Calculated properties

Ge2Si (100) in C2/m, no. 12 (11.9 Å thick hydrogen-passivated film) was studied in DFT (LDA), where its valence band maximum below the vacuum level equals 4.4 eV. Pt3S2Se4 in C2/m was studied in DFT (LDA), where its calculated energy of the lowest unoccupied state relative to the highest occupied state equals 0.000 eV. The neutral As vacancy (VAs) (next to 6 Ir and 3 Sc) in AsIrSc in P31m, no. 157 (27-atom simulation cell, with respect to the elemental phases) was studied in PET-MAD-S 1.6 (machine-learned potential), where its E_form equals 0.5 eV. Nb substituting for Hf in a sheet of HfSeTe (8.33% Nb) was studied in DFT-PBE (remark: doubtful), where its WF equals 4.8 eV. Within PBE+D3(BJ), ordered NbS0.5Se1.5 in P3m1, no. 156 is found to have a lattice parameter a of 3.389 Å and a c of 12.38 Å. Within DFT-PBE, the (110) surface of AlGaAs2 in P4/mmm (5.4 Å film) is found to have a mean nearest-neighbour distance of 2.566 Å, a film thickness measured between the outermost atomic centers of 3.390 Å and a minimum distance between any two atoms of 2.544 Å. ordered PbS0.5Se0.5 (110) in P4mm, no. 99 (12.3 Å thick layer) was studied in DFT-PBE, where its mean nearest-neighbour distance equals 2.804 Å, its film thickness measured between the outermost atomic centers equals 9.165 Å and its minimum distance between any two atoms equals 2.726 Å. Within MACE-MPA-0 (machine-learned potential), a neutral O vacancy (site 1 of 2) in NbO2 in I41/a (24-atom cell, O-rich) is found to have an E_form of 5.2 eV.